Calculated properties

- L21 GaMnCo$_2$(110) surface, 4.0 Å film: DFT-PBEsol work function 4.67 eV
- Ir2Si (space group Pnma), (001) surface, 15.3 Å film: r²SCAN+SOC work function 5.07 eV